Simulation summary

When an In atom (neighbours O at 2.08, 2.15, 2.18 and 2.38 Å; nearest metal Ga at 2.99 Å; 1.13 Å from the defect) with the most spin in its sphere at an O vacancy (charge +1; the missing O was bonded to 2 In and 1 Ga; nearest metals In at 1.1 Å, In at 2.4 Å, Ga at 2.9 Å, Ga at 3.3 Å and Zn at 3.7 Å) in amorphous InGaZnO4 (cooled at 270 K/ps) is calculated with HSE06 on r2SCAN geometries (remark: a learned potential made the glass; the structure isn't a minimum in HSE06; this form is never the stable one in HSE06), the net s spin on the atom (in its PAW sphere) is 0.118 electrons, the net p spin on the atom (in its PAW sphere) is 0.055 electrons and the net d spin on the atom (in its PAW sphere) is 0.008 electrons.